[HSE06-D3(BJ)//r2SCAN+rVV10] chlorine-covered germanium (001) 2×1 surface, neutral S atom on Ge's site, slab model with a 1.28 nm² lateral cell (remark: r2SCAN+rVV10 missed its lab check; includes a rearrangement of the surface): E(layer 3, between dimer rows) − E(layer 9) = -0.42 eV, ΔE_seg (L9 → L3, sub-dimer-row site), <0 favourable = -0.98 eV
[rev-vdW-DF2//r2SCAN+rVV10] clean Si(001)-2×1, with its top two layers of Ge, neutral Bi atom on Si's site, 2.36 nm² cell (remark: r2SCAN+rVV10 missed its lab check; may include the trapping of the dopant's carrier; the reference's carrier lies at the surface, so it depends on that one's depth): E(layer 3, between dimer rows) − E(layer 9) = -0.57 eV, fourth-layer segregation energy between the dimer rows, referenced to the ninth layer, negative if favourable = -0.35 eV, ΔE(9→4) under a dimer row, negative when favorable = -0.27 eV, energy of the atom in the sixth layer relative to the ninth layer = -0.11 eV